SiH3N(CH3)2* on Si-terminated CoSi2(111) precovered with 16.1 Si*/nm², 1.12 nm² of surface per periodic cell / rev-vdW-DF2 / closest N(ads)–Si(surf) contact: 2.02 Å / d(C–N) in the adsorbate: 1.50 Å / d(N–Si) in the adsorbate: 1.84 Å / d_max(Si-H) within the adsorbate: 1.50 Å
SiN adsorbate on the Ni/Si-terminated NiSi(111) facet / rev-vdW-DF2 / closest N(ads)–Si(surf) contact: 1.79 Å / closest N(ads)–Ni(surf) contact: 2.13 Å / shortest Si(adsorbate)–Si(surface) bond length: 2.36 Å / closest Si(ads)–Ni(surf) contact: 2.58 Å / d(N–Si) in the adsorbate: 1.81 Å